Computed values

When the Cl dopant at the O site of amorphous In-Ga-O with cation ratio In:Ga = 1:2 (O site originally coordinated by two Ga at 1.94 and 1.97 Å and one In at 2.19 Å) is calculated with DD-PBE0 (remark: a learned potential made the glass; not checked against measurements; one site in one model), the incorporation energy of ½Cl$_{2}$ into the O vacancy (initial charge +2, final charge +1, Fermi energy at the CBM, negative if exothermic) is -1.70 eV.